Simulation summary

## In3Al3Se2Te4 (Cm)
HSEsol results
calculated bandgap: 1.83 eV

## RuIrCuAl (P4mm)
PBEsol results
elastic stiffness c13: 211.6 GPa
elastic stiffness c33: 241.1 GPa
elastic stiffness c44: 182.9 GPa
polycrystalline Poisson's ratio ν (Hill average): 0.312
longitudinal acoustic velocity (polycrystalline average): 5.460 km s⁻¹
isotropic aggregate VS: 2.855 km s⁻¹

## BaSr8As6 (R-3), neutral antisite barium on the strontium sublattice (Ba_Sr) (12-fold site), 30-atom supercell, referenced to the pure elements
HSE06 results
remark: doubtful: it includes the strain energy of another functional's geometry
formation energy: 0.02 eV

## MnCu4S5 (100) surface (I-4), 4.0 Å slab
PBEsol+DMFT results
largest paramagnetic-state d-shell local moment at long times: 2.038 μB
maximum short-time (τ = 0) d-shell moment: 2.614 μB

## InTeS2 (R-3m)
TM results
remark: doubtful: it includes the strain energy of another functional's geometry
formation energy from the elements: -0.35 eV/atom

## Fe2Al (100) surface (I4/mmm), 5.7 Å slab
r2SCAN+rVV10 results
vacuum work function: 3.82 eV

## RbZnP (11-20) surface (P-6m2), 10.1 Å slab
HSE06 results
E_vac − E_VBM: 3.75 eV

## TlFeSe2 (100) surface (C2/m), 5.1 Å slab
r2SCAN results
magnetic moment per atom: 0.74 Bohr magnetons per atom

## Fe5CoPt4 (110) surface (Pmmm), 6.5 Å slab
HSE06 results
calculated bandgap: 0.00 eV

## MgZrNi2Bi2 (I-42d)
HSE06 results
lattice constant a: 6.190 Å
lattice constant c: 12.40 Å
ρ_calc: 9.101 g cm⁻³
average distance from each atom to its closest neighbor: 2.663 Å
average nearest-neighbor distance around Zr (CN = 4): 2.636 Å

## CsYSnCl6 (P312), (11-20) surface, 3.6 Å film
LDA results
remark: doubtful: it includes the strain energy of another functional's geometry
surface energy σ: 0.24 J/m²

## CrAu6In (P4/mmm)
OFR2 results
remark: not the ground state
near-Fermi-level density of states (DOS, window half-width ≈ 0.4 eV): 0.408 states/eV per atom
spin polarization around the Fermi energy: 6.90 %
maximum spin magnetic moment on a single atom: 3.818 μB

## RhPd2In6 (P-3m1), (0001) surface, 10.8 Å film
r2SCAN results
remark: doubtful
near-Fermi-level density of states (DOS, window half-width ≈ 0.2 eV): 0.470 states/eV per atom

## Ta6RhSb (P-4m2)
r2SCAN results
near-Fermi-level density of states (DOS, window half-width ≈ 0.4 eV): 0.695 states/eV per atom

## HgZnC4N4Se4 (I-4), silicon atom occupying a carbon lattice site (Si_C), substituted fraction x = 1/8
r2SCAN results
lattice constant c: 4.929 Å
mean distance between the dopant and the closest atom: 1.570 Å
change in cell volume per atom: 3.550 %

## Hf2Au3Cu (110) surface (P4mm), 4.9 Å slab
HISS results
remark: doubtful: it includes the strain energy of another functional's geometry
surface energy σ: 1.28 J/m²